formula & symmetry & functional & result & lab value \\
\hline
cubic Cs$_{3}$SbTe$_{4}$ & No. 217 & r2SCAN+rVV10 & enthalpy of formation -0.8 eV atom⁻¹ & - \\
tetragonal Li$_{2}$NiH$_{5}$ & No. 123 & GGA-PBEsol & total magnetic moment per atom 0.0 μ_B/atom & - \\
orthorhombic LiCu$_{3}$O$_{2}$ & No. 49 & r2SCAN meta-GGA & E$_{g}$^dir (r2SCAN starting bands) 1.19 eV & - \\
monoclinic strontium thiocyanate & No. 15 & r2SCAN meta-GGA & optical dielectric constant calculated with r2SCAN 3.24 & - \\
monoclinic FeGaTe$_{2}$ & No. 12 & r2SCAN+rVV10 & largest atomic magnetic moment 3.13 μB; saturation magnetization 0.00 T; energy of the lowest non-ferromagnetic order relative to the ferromagnetic state -123 meV per magnetic atom & - \\
tetragonal CaRh$_{2}$B$_{2}$N & No. 139 & GGA-PBEsol & clean-limit coherence length 4035 nm; product λ⟨ω²⟩ of EPC constant and mean square phonon frequency 655 meV²; London penetration depth λ$_{L}$ in the clean limit 48 nm; logarithmic average phonon frequency ω$_{log}$ 27.4 meV & - \\
tetragonal BaRhIrP$_{2}$ & No. 119 & GGA-PBEsol & phonon contribution to the resistivity at T = 300 K along the best-conducting axis 31.61 μΩ·cm; ratio of the largest to the smallest principal resistivity 1.08; phonon-limited electrical resistivity at 77 K from the Ziman formula 5.08 μΩ·cm; temperature coefficient of the phonon-limited resistivity at 300 K 0.37 % per K; electron mean free time in the Drude model at 300 K 8.2 fs; ħω_p (PBEsol) 4.29 eV & - \\
CaTaN2 & R-3m & r2SCAN+rVV10 & energy width ΔE of the transparent range above the lowest plasmon resonance 0.00 eV; width of the hyperbolic energy window 0.48 eV; C* 2; L* 57; a* 2; b* color value (+ yellow, − blue) 0.00 & - \\
trigonal BaHfV$_{2}$O$_{8}$ & No. 164 & HSE06 hybrid DFT & theoretical electronic band gap 4.7 eV & - \\
rhombohedral Mn$_{2}$Co$_{3}$Ge & No. 166 & r2SCAN meta-GGA & enthalpy of formation -0.2 eV atom⁻¹ & - \\
orthorhombic CaLa$_{3}$Ni$_{2}$N$_{2}$ & No. 38 & r2SCAN meta-GGA & enthalpy of formation -0.8 eV atom⁻¹ & - \\
rhombohedral Ga$_{3}$GeS$_{3}$ & No. 166 & r2SCAN+D4 & mass density 4.09 g/cm³; formation energy with respect to competing phases 34 meV atom⁻¹ & - \\
CsCl-type LuPd & - & r2SCAN meta-GGA & solar absorption efficiency of a flat surface 32 %; localized surface plasmon resonance quality factor −ε$_{1}$/ε$_{2}$ at 633 nm 1.76; reflectance at 633 nm 75 %; visible light transmittance of a film 10 nm thick 61 %; reflectivity difference ΔR between polarisations at λ = 633 nm 0 points; imaginary part of the interband dielectric function averaged over 800–2500 nm 7.0 & - \\
Zr2PCl2 & R-3m & optB86b-vdW & total magnetic moment per atom 0.0 μ_B/atom & - \\
trigonal Cs$_{3}$BaSbTe & No. 156 & r2SCAN meta-GGA & enthalpy of formation -1.1 eV atom⁻¹ & - \\
Hg2CdBr6 & C222 & rev-vdW-DF2 & enthalpy of formation -0.5 eV atom⁻¹ & - \\
LiZn2Al & Fm-3m & PET-OMAD, harmonic (on a structure that the potential relaxed and DFT didn't) & MLIP-predicted lowest ω$_{opt}$(Γ) (< 0 if imaginary) 117 1/cm; highest Γ-point phonon frequency without LO-TO splitting (machine-learning potential) 339 1/cm; lowest phonon frequency at cell-doubling wavevectors from a machine-learning potential (negative if imaginary) -41 1/cm; largest imaginary phonon frequency from a machine-learning potential (given as negative, 0 if none) -41 1/cm; maximum phonon frequency (machine-learning potential) 352 1/cm & - \\
Hg2BOF3 & Pm & r2SCAN+rVV10 & average volume per atom 17 Å^3/atom & - \\
hexagonal ThGaAl & No. 187 & r2SCAN+rVV10 & theoretical electronic band gap 0.0 eV & - \\
tetragonal Ta$_{2}$ReB$_{2}$ & No. 127 & r2SCAN meta-GGA & enthalpy of formation -0.8 eV atom⁻¹ & - \\
cubic LiRaF$_{3}$ & No. 221 & r2SCAN meta-GGA & shear modulus of elasticity 44.8 GPa; Young's modulus of elasticity 112 GPa & - \\
body-centered tetragonal boron nitride & - & r2SCAN+D4 & low-frequency dielectric constant 7 & BN (cubic): static permittivity = 7.1 (polycrystal, 298 K, hot-pressed compact of crystallites, infrared reflectivity oscillator analysis) \\
monoclinic Ba$_{3}$B$_{2}$C$_{4}$N$_{4}$ & No. 12 & r2SCAN+rVV10 & mass density 3.68 g/cm³; formation energy with respect to competing phases 412 meV atom⁻¹; cohesive energy 5.81 eV atom⁻¹ & - \\
orthorhombic arsenic trifluoride & No. 19 & r2SCAN+rVV10 & frequency ω of the phonon with the highest Raman intensity 658 1/cm; Raman scattering efficiency of the strongest peak above 50 cm⁻¹ 101.1 10⁻⁹ per cm and steradian; combined scattering efficiency of all Raman peaks above 50 cm⁻¹ (longitudinal optical phonons omitted) 314.3 10⁻⁹ per cm and steradian; integrated intensity of the strongest Raman peak relative to the total above 50 cm⁻¹ (LO modes excluded) 32 %; maximum zone-center phonon frequency without the nonanalytic correction 700 1/cm & - \\
InCrBr3 & C2/c & r2SCAN+rVV10 & average volume per atom 29 Å^3/atom & - \\
cubic praseodymium hexaboride & No. 221 & r2SCAN meta-GGA & mass density 4.82 g/cm³; formation energy with respect to competing phases -117 meV atom⁻¹; density of states at the Fermi energy 0.11 per eV per atom & density = 4.851 g/cm³ (cubic) \\
monoclinic KBa$_{2}$SbS$_{4}$ & No. 8 & HSE06 hybrid DFT & theoretical electronic band gap 2.4 eV & - \\
HfCuSi & Pnma & r2SCAN meta-GGA & average volume per atom 15 Å^3/atom & - \\
La3Si4 & Immm & isotropic Eliashberg theory in PBEsol & isotropic Eliashberg T$_{c}$ 3.3 K & - \\
trigonal Ba$_{8}$Pt$_{3}$As & No. 164 & r2SCAN meta-GGA & average volume per atom 48 Å^3/atom & - \\
monoclinic Bi(TeO$_{3}$)F & No. 14 & r2SCAN, of the electrons alone, at long wavelengths & linear birefringence 0.238; index of refraction 2.137 & - \\
delafossite CuGaO2 & R-3m & a calculation of effective masses (r2SCAN on HSE06's structure, without spin-orbit coupling) & average effective mass of holes with the r²SCAN functional 2.10 m_e; electron DOS mass 0.50 m_e; electron effective mass in the lightest direction 0.41 m_e; m*$_{e}$ along the heaviest axis 0.56 m_e; energy of the next band above the CBM at the same k-point, relative to the CBM 4.18 eV; m*$_{DOS}$,h 14.44 m_e & - \\